Calculated properties

GGA-PBEsol gives SrLa2S2F4 (I4/mmm, tetragonal) (+0.5% equibiaxial strain in (001)) a theoretical energy gap of 1.7 eV.

GGA-PBEsol predicts that Pt7Cu (Fm-3m, cubic) has an e-ph coupling constant of 0.400 and a 300 K electron mean free path of 7.150 nm.